Simulation summary

interstitial N inside the layer in free-standing monolayer InSe was studied in r2SCAN+rVV10 (remark: not checked against measurements), where its formation energy when neutral (from N2 gas) equals 2.51 eV. An ordered monolayer of the amine C12H27N (R-NH2 → RNH2*, R = dodecyl) on pristine (0001) surface of hexagonal La₂O₃ (3.74 molecules per square nanometre, with 2 in the computational cell) was studied in r2SCAN+rVV10 on rev-vdW-DF2 geometries (remark: this kind of calculation missed its lab check; such changes were mostly too negative), where its change in work function on coating (the step in the vacuum level, with no band bending) equals -1.11 eV. Within PBE0-D3(BJ)/SMD//B3LYP-D4, aqueous cleavage of the Si-O bond in Si(OH)F₂-OH by H2O with help from H₃PO₄ (microsolvated by 3 extra waters, 1 mol/L etchant, associative route) (remark: this method missed its lab check; a structure keeps a stray imaginary mode) is found to have a Gibbs energy of the reactant complex relative to the separated reactants (25 °C) of 4.2 kJ/mol and a Gibbs energy of the second intermediate relative to the separated reactants (adduct, 25 °C) of 34.8 kJ/mol. the reaction TiCpCl3* → TiCl3* + (Cp)* on Si-terminated C54-TiSi2(111) precovered with 7.3 CH3 per nm² (surface cell area 1.36 nm²) was studied in harmonic transition-state theory on RPBE//rev-vdW-DF2 (remark: the surface itself rearranges; the layer rearranges into a lower form than its reference; counts from the reactant's rearranged layer; the top may be too high, as its layer is in a higher form than the reactant's; may include a further rebuilding of the surface; only an estimate, as no saddle converged; may be too fast, as any rise to the separated fragments isn't counted; the reactant is unbound in this method, so this means little), where its log10 of the forward rate constant in s⁻¹ (200 °C) equals -25.1, its log10 of the forward rate constant in s⁻¹ (300 °C) equals -18.1 and its log10 of the forward rate constant in s⁻¹ (400 °C) equals -13.2. Within HSE06 on r2SCAN geometries, an O atom (bonded to 1 In and 3 Zn; 3.91 Å from the defect) at an O vacancy holding one H (charge -1; as H on metal; the missing O was bonded to 1 Ga and 2 Zn; nearest metals Zn at 1.2 Å, Zn at 1.8 Å, Ga at 1.9 Å, Zn at 3.3 Å and Ga at 3.8 Å) in a-InGaZnO₄ at a low density of 5.53 g/cm³ (remark: such values missed their lab check; a learned potential made the glass; it may ionize in a larger cell; metals trap two of the electrons, and in HSE06 such forms are almost never as stable as charge +1) is found to have a quadrupole coupling C_Q of ¹⁷O of 1.84 MHz. Mg on Hf's site next to interstitial H in monoclinic HfO2 in P21/c (net spin 1 μB at charge -2 and 0 μB at charge -3, in a metastable form at charge -2) was studied in HISS + one-dimensional multiphonon theory with HSE06 coupling (remark: one charge is never the lowest (negative U); the pair isn't bound at some charges; one vibration describes it poorly; the carrier changes its orbital on the way; such values missed their lab check badly, and real capture can be far faster), where its direct multiphonon capture cross-section at 300 K (electron capture at charge -2) equals 3.6e-22 cm². Within r²SCAN, an added Y atom in a-Hf₄₁Si₁₁N₄₈ (relaxed from the largest voids, site-averaged) (remark: a learned potential made the glass) is found to have a Bader charge of Y (at rest) of 1.83 e, a Bader volume of Y (at rest) of 13.5 Å³, a magnetic moment of Y (at rest) of 0 μB and a distance from Y to its nearest atom (at rest) of 2.25 Å. Within PBEsol, Sc- and Mo-codoped o-HfO₂ (Pca2₁), Sc at 6.25% and Mo at 3.12% of the cation sublattice (cell and ions relaxed to zero stress, single Hf₂₉Sc₂MoO₆₄ SQS cell) (remark: not checked against measurements) is found to have a lattice constant a of 5.226 Å, a lattice constant b of 5.008 Å and a lattice constant c of 5.037 Å. Within binary-encounter-Bethe (BEB) theory on Hartree-Fock orbitals with an ωB97M-V threshold, gaseous NiS (name: nickel monosulfide) (remark: not checked against measurements) is found to have an electron-impact ionization rate coefficient (Maxwellian electrons, kT = 2 eV) of 4.7e-16 m³/s, an electron-impact ionization rate coefficient (Maxwellian electrons, kT = 3 eV) of 2.9e-15 m³/s and an electron-impact ionization rate coefficient (Maxwellian electrons, kT = 5 eV) of 1.5e-14 m³/s. Within RPBE ΔSCF on r2SCAN+rVV10 geometries, a C atom (bonded to 3 H and Al, and to Ni of the surface) of intact adsorbed AlMe2(OiPr) on clean (010)-oriented NiSi surface (Pnma convention, b shorter than a and c) (surface coverage 0.44 nm⁻²) (remark: its lab check passed, but had no case like this; the thin slab distorts; the surface is metastable, as it has a lower form; at best metastable, as a reacted form is lower) is found to have a core-level C 1s binding energy (from the Fermi level, calibrated to one measured line) of 283.67 eV. Within rev-vdW-DF2, a bilayer of ZrSSe (S-Zr-Se from the bottom) on ZrSSe (Se-Zr-S from the bottom) in AcB CaB stacking (site letters run upward through the stack, cations lowercase and anions uppercase) (remark: not checked against measurements) is found to have a valence band maximum relative to the vacuum above of -6.002 eV and a conduction band minimum relative to the vacuum above of -5.404 eV. Within RPBE on r2SCAN geometries, one impact of a neutral 25 eV Ar atom on bare amorphous Al2O3 (incident along the normal, aimed at a point 0.1 Å from the highest Al atom, on a line that passes 0.10 Å from Al 0.5 Å below the top and 1.69 Å from O at the top, slab at 0 K, at the moment of the greatest force on the projectile) (remark: not checked against measurements; one trajectory, not a mean; a learned potential made the glass) is found to have a potential energy (relative to the slab at rest and the projectile far away) of 13.91 eV.